DFT results

| Formula | Functional | Result |
|---|---|---|
| fcc Al(100)/orthorhombic Zr$_3$AlN(001) junction | r2SCAN+rVV10 | work of separation 2.80 J/m^2; minimum distance across the interface d$_{min}$ 2.65 angstrom; Φ(Al) − Φ(Zr$_3$AlN) 0.451 eV |
| tetragonal SrMoO$_4$(001)/orthorhombic PdS$_2$(001) | r2SCAN+rVV10 with HSE06 band edges | hole barrier from SrMoO$_4$ into PdS$_2$ -2.88 eV; electron barrier from PdS$_2$ into SrMoO$_4$ 1.40 eV |